Calculated properties

## TiAlN2 [P3m1], (11-20) slab, 7.9 Å thick layer
r2SCAN results
work function φ: 3.01 eV

## InGaSeTe [R3m], Sb dopant on a Te site (SbTe), 1/7 substitution
LDA results
calculated width of the largest electronic gap close to EF: 0.326 eV
calculated E_gap (HOMO-LUMO): 0.000 eV

## Al5GaN6 [P31m], (10-10) slab, 14.1 Å thick layer
HSE06@PBE results
calculated min. direct gap: 4.244 eV

## PdPtBrCl3, 2D sheet
PBEsol results
mean nearest-neighbor separation: 2.309 angstrom
distance between the outermost atomic planes: 5.127 angstrom
lattice parameter a: 6.357 angstrom
b: 8.325 angstrom
average bond length from Cl to its 2 closest atoms: 2.297 angstrom
average bond length from Br to its 2 closest atoms: 2.410 angstrom

## wurtzite indium monoantimonide, (10-10) slab, 4.1 Å thick layer
PBE results
mean nearest-neighbor separation: 2.853 angstrom
z_max − z_min of the slab's atomic positions: 2.273 angstrom
shortest interatomic distance: 2.853 angstrom

## BSbO4 [I41/amd], (110) slab, 4.4 Å thick layer
LDA results
ionization potential (IP): 8.31 eV

## Ba2HfZrO6 [P4/mmm], neutral F interstitial defect (F(i)), cell size N_atoms = 30
PBEsol results
largest host-atom relaxation distance: 0.848 angstrom

## Ru3Co [C2/m], (001) slab, 9.1 Å thick layer
LDA results
mean density of states in a window of roughly ±0.2 eV centred on EF: 1.590 states/eV per atom
spin polarization near the Fermi level: 0.21 %
max. atomic spin moment ms: 0.618 Bohr magnetons

## scandium orthotantalate [I41md]
PBEsol results
lattice parameter a: 6.727 angstrom
cell length c: 6.271 angstrom

## anti-CdI2-type dititanium monoxide [P-3m1], (10-10) slab, 10.3 Å thick layer
r2SCAN results
surface energy σ: 2.96 J m⁻²

## Si5GeN8 [R-3m]
PBEsol results
D_calc: 4.465 g/cm³
mean nearest-neighbor separation: 1.822 angstrom
lattice parameter a: 5.542 angstrom
cell length c: 13.64 angstrom
average bond length from Ge to its 4 closest atoms: 1.957 angstrom
average bond length from Si to its 4 closest atoms: 1.849 angstrom

## MgCd3Pb2O8 [R-3m]
MACE-MPA-0 (machine-learned potential) results
formation energy from the elements: -1.33 eV per atom

## Bi2ScTiO6 [R3]
PBEsol results
formation energy from the elements: -2.25 eV per atom

## TiVO4 [I-4m2], (100) slab, 3.8 Å thick layer
PBE results
mean nearest-neighbor separation: 1.812 angstrom
z_max − z_min of the slab's atomic positions: 2.229 angstrom
shortest interatomic distance: 1.716 angstrom

## ordered Cd0.5Zn0.5S [P3m1], (11-20) slab, 3.9 Å thick layer
PBE+D3 results
E_vac − E_CBM: 3.42 eV

## NaAgSe [P4/nmm], neutral Ag-on-Na antisite, 24-atom cell, from the pure elements
r2SCAN results
remark: doubtful: it includes the strain energy of another functional's geometry
formation energy E_f: 1.95 eV